SrGa2Al4 in Cmmm by DFT (r2SCAN) => V/N 19.7 Å3/atom
KRu2O8 in C2/m by DFT (r2SCAN) => V/N 17.0 Å3/atom